ΔSCF r2SCAN run on neutral OV in zinc-blende SiC at a lattice strain of (+0.8, +0.8, 0)% finished: zero-phonon transition energy = 1.092 eV
DD-RSH-CAM, with the vacuum from r2SCAN+rVV10 run on HgCd2F6 (Immm), (101) surface finished: ionisation energy (DD-RSH-CAM) = 11.09 eV, electron affinity (EA) from the DD-RSH-CAM hybrid functional = 4.13 eV
r²SCAN run on B2Ca3Ni7 (#166) finished: computed band gap Eg = 0.00 eV
r2SCAN+rVV10 run on As2SnSr (#140) finished: magnetization M = 0.00 μ_B/atom
r²SCAN run on AlMgO4Sc (#160) finished: shear modulus = 81 GPa, Young's modulus = 211 GPa
r2SCAN+D4 run on AlGeSe (#164) finished: average volume per atom = 25.7 Å3/atom
VASP (PBE) run on Rh(100) exposed to Pd at a flux of 0.01 ML/s at 300 K finished: adatom diffusion barrier on a flat terrace = 0.694 eV, step-down diffusion barrier = 0.729 eV, base-10 logarithm of the areal density of islands in cm⁻² = 13.11, bare area fraction of the seed at θ = 1 ML = 27.3 %, atoms embedded in the seed layer by exchange = 0.0 %
HSE06 run on H2MgO2 (#166) finished: computed Eg^dir = 6.11 eV
r²SCAN run on Ba3GaIr2 (#162), (11-20) facet finished: work function = 1.78 eV
RPBE run on BNi2 (#140), (211) facet finished: DFT (RPBE) adsorption energy for H* = -0.41 eV, DFT-RPBE CH3 adsorption energy = 0.59 eV, difference in adsorption energy (H minus CH3) calculated with the RPBE functional = -1.01 eV
r²SCAN run on Y2GaSbO7 (Imma) finished: E_form = -2.82 eV per atom
rev-vdW-DF2 run on BeI16Pb7 (#8) finished: E_form = -0.59 eV per atom
PET-MAD (on structures that it relaxed, not DFT) run on AlSi2Y (#164), (10-12) facet finished: H2 dissociation barrier starting from the gas-phase molecule, with energies and relaxed structures from a machine-learned interatomic potential = 0.32 eV, H2 dissociation barrier from the adsorbed state, with energies and relaxed structures from a machine-learned interatomic potential = 0.53 eV
r2SCAN+rVV10 run on Hf2Pb (#139) finished: E_form = -0.15 eV per atom
r2SCAN+rVV10 run on K2SiCl6 (Fm-3m) finished: magnetization M = 0.00 μ_B/atom
PBEsol run on CsF4Ga (#59) finished: E_form = -2.77 eV per atom